- tetragonal HfMn₄P₂ (P4₂/mnm): r²SCAN magnetization M 0.00 μB/atom
- orthorhombic GeIr₂O₇ (Pnna): r²SCAN+rVV10 magnetization M 0.00 μB/atom
- monoclinic Sc₂GaTiO₅ (Cm): r²SCAN+U (remark: the magnetic order is undecided) magnetization M 0.01 μB/atom
- La2HfO4 (Fd-3m): r²SCAN magnetization M 0.00 μB/atom
- trigonal ScB₃S₆ (P31c): r²SCAN+rVV10 magnetization M 0.00 μB/atom
- monoclinic Be₇Si₂O₁₁ (P2₁): r²SCAN magnetization M 0.00 μB/atom
- triclinic InMoO₆ (P-1): r²SCAN+rVV10 (remark: the magnetic order is undecided) magnetization M 0.06 μB/atom
- triclinic GaNbWS₅ (P-1): r²SCAN+rVV10 magnetization M 0.00 μB/atom